DFT results

compound & case & theory & remark & core-level Sb 3d5/2 binding energy (from the vacuum level of the adsorbate-free surface, calibrated to one measured line) [eV] \\
\hline
α-cristobalite SiO$_{2}$(101) with 4.9 Q³ silanols/nm² & Sb atom (in C5H14OSbSiTe; bonded to O and Te, and to O of the surface) of the adsorbed product of the step O-Sb(OEt)2* + Te(SiMe3)2 → O-Sb(OEt)(Te(SiMe3))* + SiMe3(OEt) (earlier: Sb(OEt)3 binds at O-H and loses OEt as EtOH), coverage 0.61 per nm² & r2SCAN ΔSCF on r2SCAN+rVV10 geometries & its lab check passed, but had no case like this; its calibration, in a metal, may not carry over; the product may have lower forms; less sure, as electrons probably drifted into a level that the hole pulls down & 535.76 \\